Zr$_8$C$_4$N (No. 166) (spin-orbit: if heavy) was studied in phonons alone in r²SCAN, at 300 K, where its r2SCAN electron-phonon resistivity at 300 K, SOC-corrected where applicable equals 37.90 uOhm cm and its electron mean free path λ at 300 K (r2SCAN, with any SOC correction) equals 9.5 nm.
Hf3C2N (P-3m1) (spin-orbit: if heavy) was studied in the Boltzmann equation for a metal (on r²SCAN's electron-phonon coupling, with PBEsol's spin-orbit correction), where its r2SCAN electron-phonon resistivity at 300 K, SOC-corrected where applicable equals 10.42 uOhm cm, its ρ$_{ph}$(300 K) along the best-conducting direction (r2SCAN, SOC-corrected where applicable) equals 8.92 uOhm cm, its resistivity along the most resistive direction divided by that along the least resistive (r²SCAN, any spin-orbit correction included) equals 1.76, its electron mean free path λ at 300 K (r2SCAN, with any SOC correction) equals 16.0 nm, its Drude relaxation time at 300 K (r2SCAN, with any spin-orbit correction) equals 15.8 fs and its ρ(300 K) for 8 nm × 8 nm wire (r2SCAN, SOC-corrected where applicable) equals 26.0 uOhm cm.
Within phonons alone in r²SCAN, at 300 K, YZr$_3$N$_4$ (yttrium zirconium nitride) (No. 65) (spin-orbit: if heavy) is found to have a r2SCAN electron-phonon resistivity at 300 K, SOC-corrected where applicable of 17.64 uOhm cm and an electron mean free path λ at 300 K (r2SCAN, with any SOC correction) of 5.7 nm.
Within phonons alone in r²SCAN, at 300 K, Sc3ZrO (C2/m) (spin-orbit: if heavy) is found to have a r2SCAN electron-phonon resistivity at 300 K, SOC-corrected where applicable of 147.73 uOhm cm and an electron mean free path λ at 300 K (r2SCAN, with any SOC correction) of 1.8 nm.